First-principles data

compound  space group  system  method  workfunction [eV]
YNiIn₂(010) surface  Cmcm  spin-paired calculation  r²SCAN  3.23
Ag₂SbSe₃(110) surface  Pnma  -  r2SCAN+rVV10  5.22
Nd4SbTe3  I4/mmm  (100) surface  r²SCAN  3.15
La₃AlO(110) surface  Pm3̄m  -  r²SCAN  2.33
YPd₃Se₄(211) surface  Pm3̄n  -  r²SCAN  4.97
Sc₄PdZn₃(111) surface  P4/mmm  -  r²SCAN  3.67
ScZr₄N₄(100) surface  I4/m  -  r²SCAN  2.74
Ti₃Nb₃Sn₂(101̄0) surface  R32  -  r²SCAN  3.88
Hf₄NiIr(332) surface  I422  -  r²SCAN  4.00
CrAs(202̄1) surface  P6₃/mmc  -  r²SCAN  4.78
Ca₅Ag₂Bi(112) surface  I4/mcm  -  r²SCAN  2.68
Ti₃TlC(111) surface  Pm3̄m  -  r²SCAN  4.49